At the r2SCAN+U level, CrGe₂NaO₆ pyroxene (at a temperature of 600 K) shows a lattice thermal conductivity κL of an individual 100 nm crystallite along the a axis of 1.9 W m⁻¹ K⁻¹, a grain-interior phonon thermal conductivity parallel to b at 100 nm grain size of 2.1 W m⁻¹ K⁻¹ and a lattice thermal conductivity κL of an individual 100 nm crystallite along the c axis of 2.8 W m⁻¹ K⁻¹.
At the r²SCAN level, BeGeNa₂O₄ (P2₁/c, #14) (at a temperature of 600 K) shows a lattice thermal conductivity κL of an individual 100 nm crystallite along the a axis of 2.2 W m⁻¹ K⁻¹, a grain-interior phonon thermal conductivity parallel to b at 100 nm grain size of 1.9 W m⁻¹ K⁻¹ and a lattice thermal conductivity κL of an individual 100 nm crystallite along the c axis of 1.7 W m⁻¹ K⁻¹.
At the r²SCAN level, the zinc scandium chromium sulfide ZnScCrS₄ (Imma, #74) (at a temperature of 300 K) shows a lattice thermal conductivity κL of an individual 100 nm crystallite along the a axis of 4.9 W m⁻¹ K⁻¹, a grain-interior phonon thermal conductivity parallel to b at 100 nm grain size of 5.1 W m⁻¹ K⁻¹ and a lattice thermal conductivity κL of an individual 100 nm crystallite along the c axis of 4.5 W m⁻¹ K⁻¹.
According to r²SCAN, CaZrSi2O7 (C2) (at 300 K) has a lattice thermal conductivity κL of an individual 100 nm crystallite along the a axis of 2.8 W m⁻¹ K⁻¹, a grain-interior phonon thermal conductivity parallel to b at 100 nm grain size of 2.1 W m⁻¹ K⁻¹ and a lattice thermal conductivity κL of an individual 100 nm crystallite along the c axis of 3.2 W m⁻¹ K⁻¹.